| Formula | Symmetry | System | Functional | Median mean free path of heat carriers [nm] | Median velocity of the phonons responsible for heat conduction [km s⁻¹] | Median lifetime of heat-carrying phonons [ps] |
|---|---|---|---|---|---|---|
| orthorhombic distrontium germanide | #62 | at 600 K | r2SCAN meta-GGA | 4.9 | 1.7 | 2.6 |
| Sr2ScGaO5 | Ima2 | at 600 K | r2SCAN meta-GGA | 12 | 3.0 | 3.1 |
| Sm3GaO6 | #36 | at 300 K | r2SCAN meta-GGA | 67 | 2.7 | 19 |
| β-nickel(II) oxalate | - | at 600 K | r2SCAN+U | 9.5 | 3.6 | 2.4 |
| SrVO2(PO4) | #14 | at 300 K | r2SCAN meta-GGA | 17 | 2.6 | 5.4 |
| RuAsTe | P21/c | at 300 K | r2SCAN meta-GGA | 82 | 2.8 | 27 |
| Mn6SbO12 | #148 | at 600 K | r2SCAN+U | 11 | 3.2 | 2.5 |
| Ca5In2Sb6 | Pbam | at 300 K | r2SCAN+rVV10 | 20 | 1.8 | 11 |
| Ni3Sn | P63/mmc | at 600 K | r2SCAN meta-GGA | 5.6 | 2.5 | 2.0 |
| Li4OsH6 | #167 | at 300 K | r2SCAN meta-GGA | 18 | 2.6 | 7.2 |
| TiSnO4 | #8 | at 300 K | r2SCAN meta-GGA | 44 | 3.7 | 9.4 |
| PbBi6Te10 | #166 | at 300 K | r2SCAN+rVV10 | 20 | 1.1 | 15 |